Simulation summary

crystal  symmetry  system  theory  remark  result
F_i in a-Ga-Zn-O (Ga:Zn = 5:1)  -  -1 charge state, F as fluoride coordinated to two Ga atoms at 1.93 and 1.93 Å  r2SCAN meta-GGA  a learned potential made the glass  largest harmonic vibrational wavenumber with only the defect atoms free to move 483 cm-1; atoms-in-molecules (AIM) charge on that fluorine atom -0.80 e
a-Si₃N₄ with 4.3 NH₂/nm² and 4.3 NH/nm²  -  reaction N-H* + Ta(NtBu)(NMe2)3 → N-Ta(NHtBu)(NMe2)3* (Ta(NtBu)(NMe2)3 = (tert-butylimido)tris(dimethylamido)tantalum), 10 Pa gas pressure, 1.16 nm² cell  transition-state theory on optB88-vdW//r2SCAN+rVV10  r2SCAN+rVV10 missed its lab check on sticking probabilities; crowded by its periodic images; its edge-sharing tetrahedra may be unusually reactive; one patch of a glass that a learned potential made; the product can fall back, so it assumes a further step that takes 1 s; the slab has a lower form; with estimated vibrations  log10(net TOF / s⁻¹) at 150 °C, without competing reactions 1.4; log10(net TOF / s⁻¹) at 250 °C, without competing reactions -2.1; log10(net TOF / s⁻¹) at 350 °C, without competing reactions -4.5; log10(net TOF / s⁻¹) at 450 °C, without competing reactions -6.3
CoCp2 adsorbed on Ge(100)-(2×1), with one H on each dimer atom  -  non-dissociative adsorption, θ = 0.78 nm⁻²  r2SCAN+rVV10  the gap nearly closes, so it's sensitive to the cell and method  surface deformation energy 0.00 eV; energy cost of distorting the adsorbate from its free geometry to its adsorbed geometry 0.00 eV; interaction term of the adsorption energy, with adsorbate and surface in their deformed geometries -0.51 eV; nonlocal dispersion contribution to the adsorption energy -0.40 eV
bixbyite In₂O₃  -  interstitial aluminum (Alᵢ) diffusion, path: the lowest for long-range travel, charge +3  r2SCAN meta-GGA  not checked against measurements  lowest principal value of the elastic dipole difference, saddle point minus orientation-averaged ground state (positive = expansive) -12.2 eV; intermediate principal component of the activation elastic dipole, saddle point minus orientation-averaged ground state (positive if it expands the crystal) 0.1 eV; max. principal value of the migration dipole tensor, transition state minus orientational average of the ground state (> 0 for expansion) 1.2 eV
a-In-Ga-Zn-O (In:Ga:Zn = 2:3:1) containing an O_i defect  -  at a site where it rests at charge 0 as a peroxide ion, with O bonded to Ga at 2.11 Å, In at 2.20 Å, In at 2.54 Å, and O bonded to Ga at 2.16 Å, In at 2.17 Å, In at 2.48 Å, Fermi level at the conduction band minimum, against ½O2  DD-PBE0  a learned potential made the glass; not checked against measurements, and a related check on crystals missed; one site in one model  formation energy in charge state 0 0.95 eV
wurtzite Al0.75Sc0.25N with Ti on 12.5% of the cation sites and compensating vacancies on 4.17% of the cation sites  -  stress-free, one quasi-random Al28Sc12Ti6N48 cell, single domain  r2SCAN+rVV10  not checked against measurements  e31 piezoelectric coefficient -0.66 C/m²; e15 piezoelectric coefficient -0.15 C/m²; e31,f -3.75 C/m²
pair of neutral K and Cu atoms in vacuum  -  lowest electronic state located, positive if the negative end points away from Cu  scalar-relativistic r2SCAN  -  dipole at 1.8 Å internuclear separation -6.15 D; dipole at 2 Å internuclear separation -6.41 D; dipole at 2.2 Å internuclear separation -6.75 D
reaction AlH3(N(CH3)3)* → AlH2(N(CH3)3)* + H* on Al-terminated θ-CuAl2(001) precovered with 8.2 Cl per nm²  -  slab cell with a surface area of 1.46 nm²  r2SCAN+rVV10//rev-vdW-DF2  the same calculation in rev-vdW-DF2 missed its lab check on clean surfaces' barriers; the surface itself rearranges; the saddle has no imaginary mode on a rigid slab; the layer rearranges into a higher form than its reference, and a lower one may exist  Ea from the adsorbed reactant 0.72 eV
bare, unpassivated (100) MgO  -  O atom (bonded to H and C, and to Mg of the surface; donating an H bond to O) of intact adsorbed MeOH, 0.71 nm⁻² coverage  HSE06 ΔSCF on r2SCAN+rVV10 geometries  not checked against measurements  shift in oxygen 1s binding energy from that of oxygen bonded to hydrogen and carbon in methanol vapour -1.66 eV
LiNi2P2  I4/mmm  r2SCAN structure  LAK  -  resistivity–mean free path product for transport along a, constant-λ approximation 11.0 ×10⁻¹⁶ Ω m²; ρλ along the c axis at constant λ 12.3 ×10⁻¹⁶ Ω m²; ρλ product (constant mean free path, from the direction-averaged conductivity) 11.4 ×10⁻¹⁶ Ω m²
Al(EtCp)Cl adsorbed on Al/Ir-terminated IrAl(110)  -  -  optB88-vdW//rev-vdW-DF2  the same calculation in rev-vdW-DF2 missed its lab check  formation energy w.r.t. Al(s) + CH₄(g) + HCl(g) + H₂(g) 2.65 eV
a-In–Ga–Zn–O with cation ratio In:Ga:Zn = 2:1:1  -  Zn atom (bonded to 4 O at 1.95 to 2.03 Å), quenched structure 1, no defects  HSE06 on r2SCAN geometries  such values missed their lab check; a learned potential made the glass  zinc-67 quadrupolar coupling C_Q -20.9 MHz